Crystal	Case	Theory	Remark	Stable charge across the gap of In0.5Ga0.5As [e]
As dangling bond (backed by one Al, one Ga and one In) with added F near the interface of Al2O3 on As-terminated In0.5Ga0.5As(001)	1.1 Å into the In0.5Ga0.5As from interface 1, the upper As-terminated (001) face of In0.5Ga0.5As against Al2O3	HISS	one site in one model; shallow levels aren't counted; a lower structure may be missing; the passivant doesn't stay bonded at the defect; the defect moves or rebonds away from this site	0.00